Calculated properties

We ran LDA on BaP2O4H4 (Ccce) (-1% uniaxial strain along [001]) and found that its computed direct gap Eg,dir is 4.876 eV.

When SrAgIn (P-62m) is calculated with r2SCAN, the density of states N(E) averaged over approximately EF ± 0.2 eV is 0.579 states/eV per atom, the G_VRH is 22.08 GPa, the Hill Young's modulus EH is 56.56 GPa, the second-order elastic constant C11 is 67.30 GPa, the second-order elastic constant C12 is 26.89 GPa and the second-order elastic constant C13 is 32.52 GPa.

When IrBaGeO₆ (P312) (+2% biaxial strain parallel to (0001)) is calculated with rSCAN, the density of states N(E) averaged over approximately EF ± 0.2 eV is 0.890 states/eV per atom and the highest spin magnetic moment among all atomic sites is 0.000 μ_B.

When PbHgBeSe₄ (Aem2) is calculated with PBEsol, the energy relative to the I4̄ ordering is 26.59 meV per atom.